First-principles data

At the r²SCAN+U level, Cl₄CrLi [No. 74] shows a number of 3d electrons per chromium atom in filled states of 4.4, a VBM-referenced center of mass of the occupied Cr 3d partial DOS of -2.57 eV, a number of 3p electrons per chlorine atom in filled states of 5.5 and a VBM-referenced center of mass of the occupied Cl 3p partial DOS of -2.30 eV.
According to r²SCAN+U shifted to the HSE06 gap, Co2HTeO6 [P1] has a n∞ of 2.02, a clamped-ion dielectric permittivity ε(∞) of 4.09, a real part of the complex refractive index at 589 nm of 2.09, a zero-frequency electronic birefringence Δn(0) of 0.141, a birefringence at a wavelength of 589 nm of 0.159 and an Abbe value of 22.